When YNiRh₂Si₂ (space group Imma) is calculated with r²SCAN, the N(EF) is 0.33 per eV per atom.
When Ba₂Au₃Ga (space group Pmm2) is calculated with r²SCAN, the N(EF) is 0.55 per eV per atom.
We ran r²SCAN on CaYIrPd (space group F4̄3m) and found that its N(EF) is 0.15 per eV per atom.
We ran r2SCAN+rVV10 on La₃PtBi (space group Pnma) and found that its N(EF) is 0.76 per eV per atom.
We ran r²SCAN on Ti₆MnSe₂ (space group P6̄2m) and found that its N(EF) is 0.60 per eV per atom.
We ran r²SCAN on Nb₁₃Pd₃ (space group Amm2) and found that its N(EF) is 0.84 per eV per atom.
We ran r²SCAN on CrNi₆In (space group P4/mmm) and found that its N(EF) is 0.99 per eV per atom.
We ran r²SCAN on MoNi₂Si₃ (space group Pmc2₁) and found that its N(EF) is 0.21 per eV per atom.
We ran r2SCAN+rVV10 on Sr₃SnN (space group Cmmm) and found that its N(EF) is 0.076 per eV per atom.
We ran r²SCAN on BaLa₅S₈ (space group I4̄) and found that its N(EF) is 0.64 per eV per atom.
We ran r²SCAN on La₂Ni₄PtGe₃ (space group P4̄m2) and found that its N(EF) is 0.71 per eV per atom.
When MnNiPdAu (space group I4̄m2) is calculated with r²SCAN, the N(EF) is 0.95 per eV per atom.
When ordered Hf₀.₅Zr₄.₅Zn (space group P4/mmm) is calculated with r²SCAN, the N(EF) is 0.97 per eV per atom.
When La₂Pd₂GeSb (space group P6̄m2) is calculated with r²SCAN, the N(EF) is 0.48 per eV per atom.
We ran r²SCAN on ErNb₆Sn₅ (space group R3̄m) and found that its N(EF) is 0.39 per eV per atom.
We ran r²SCAN on Ba₅Pd₆ (space group Cmmm) and found that its N(EF) is 0.17 per eV per atom.
We ran r2SCAN+rVV10 on Ag₂InSnS₄ (space group Pmn2₁) and found that its N(EF) is 0.19 per eV per atom.
We ran r²SCAN on Zr₆Ga₂B (space group P6̄2m) and found that its N(EF) is 1.18 per eV per atom.
When ZrCr₃ (space group R3̄m) is calculated with r²SCAN, the N(EF) is 0.54 per eV per atom.
When Ba₃AgGa₂ (space group Cmmm) is calculated with r²SCAN, the N(EF) is 0.49 per eV per atom.
When Pd₂PtCd (space group Cmmm) is calculated with r²SCAN, the N(EF) is 0.62 per eV per atom.
We ran r²SCAN on Cu6AuGe2 (space group P-62m) and found that its N(EF) is 0.26 per eV per atom.
When BaAg₃Bi₂ (space group C2/m) is calculated with r2SCAN+rVV10, the N(EF) is 0.28 per eV per atom.
When CoZnSn (space group Pnma) is calculated with r²SCAN, the N(EF) is 0.55 per eV per atom.